DFT results

1. orthorhombic intermetallic CaNi$_2$Ga$_3$ [Cmcm, orthorhombic]: r2SCAN meta-GGA Ni 3d orbital occupancy per atom 8.9, centroid of the occupied Ni 3d PDOS (E$_F$ = 0) -2.11 eV, Ga 4s orbital occupancy per atom 1.2, centroid of the occupied Ga 4s PDOS (E$_F$ = 0) -6.97 eV, Ga 4p orbital occupancy per atom 2.5, centroid of the occupied Ga 4p PDOS (E$_F$ = 0) -3.45 eV
2. rhombohedral Y$_8$As$_4$PSe$_3$ [R$\bar{3}$m, rhombohedral]: r2SCAN meta-GGA Y 4d orbital occupancy per atom 2.0, As 4s orbital occupancy per atom 1.5, centroid of the occupied As 4s PDOS (E$_F$ = 0) -11.37 eV, As 4p orbital occupancy per atom 4.0, centroid of the occupied As 4p PDOS (E$_F$ = 0) -3.23 eV, P 3p orbital occupancy per atom 4.0